DFT results

When the interstitial-interstitial C–H complex in Mo (molybdenum) (Im-3m) (separated by 3.58 Å, 1 host atom adjacent to both, 6 Mo around C, 4 Mo around H, 108-site supercell) is calculated with r2SCAN, the excess relaxation volume of the pair over the two separated defects combined is -0.1 Å³, the maximum displacement d_max of the host atoms is 0.38 Å, the q_Bader(C) is -1.49 e, the shortest carbon-molybdenum distance is 1.96 Å, the q_Bader(H) is -0.53 e and the shortest hydrogen-molybdenum distance is 1.83 Å.